Calculations on substitutional Co on the Al site in 2H-AlN (charge +1, spin 5/2, about C3v symmetry, nucleus: Al with 4 N at 1.88 to 1.92 Å, 3.1 Å from the atom with the most spin, mean of 3 alike) with r²SCAN on HSE06 geometries yield a ²⁷Al quadrupolar coupling constant of 4.07 MHz and an atomic spin population (Voronoi partitioning) of 0.012 electrons.
With r²SCAN on HSE06 geometries, we obtain for an interstitial H atom next to a missing Al atom in θ-Al2O3 (charge +1, spin 3/2, on the Al site with 4 O at a mean 1.77 Å, about Cs symmetry, nucleus: Al with 6 O at 1.85 to 2.01 Å, 1.91 Å from the atom with the most spin, mean of 2 alike) a ²⁷Al quadrupolar coupling constant of 3.20 MHz and an atomic spin population (Voronoi partitioning) of -0.007 electrons.